Crystal & System & Functional & Remark & Interlayer gap Δz between the interfacial atomic planes [Å] \\
\hline
double-layer α-In₂Se₃ with an AcBbA lower layer (4-fold side up) and a BcCaB upper layer (4-fold side down) & biaxial strain of -4%, stacking sequence read from the bottom up, capital letters denote anions & optB86b-vdW & not checked against measurements; a layer's own planes slip at some shifts, so it may keep its form only by symmetry; sensitive to the choice of valence shells & 3.096 \\